According to r2SCAN+rVV10, a shorted capacitor of (0001)-oriented wurtzite-type GaN with (001)-oriented, LaO-terminated LaNiO3 electrodes (8 cation planes thick, cubic perovskite LaNiO3 strained to fit the film, single domain, at the interface that the polarization points away from) (remark: not checked against measurements; an electrode reconstructed; an interface reacted) has an areal density of contacts from the film's Ga to the electrode's O of 6.8 per nm², a shortest length of contacts from the film's Ga to the electrode's O of 1.93 Å, a mean length of contacts from the film's Ga to the electrode's O of 1.95 Å, an areal density of contacts from the film's N to the electrode's La of 16.0 per nm², a shortest length of contacts from the film's N to the electrode's La of 2.50 Å and a mean length of contacts from the film's N to the electrode's La of 2.76 Å.